DFT results

1. GaN with SiO$_{2}$ films on its polar faces, Ga atom (bonded to 3 N at 1.93 to 1.99 Å and 1 O at 1.96 Å; bonded to the added O; 0.8 Å into the GaN from the interface at the Ga face (0001) of GaN) at a Ga dangling bond (backed by three N) with added O (charge -1; 0.2 Å into the GaN from the interface at the Ga face (0001) of GaN) in a stack: DFT-HSE06 (remark: one small model of the interface) ground-state intrinsic atomic orbital charge q$_{IAO}$ of Ga 0.96 e